Calculated properties

1. cubic TiNb4Mo3 [Im-3m], (110) face: the study of adsorption in HSE06+D4 (starting from r²SCAN's structures) E_ads of CO (HSE06+D4) -3.13 eV